compound; system; functional; largest C-F bond length inside the adsorbate [Å]
Ir(hfac)(CO)2 adsorbed on Ir(211) precovered with 7.7 O per nm²; 1.82 nm² cell, hfac: hexafluoroacetylacetonate; rev-vdW-DF2; 1.36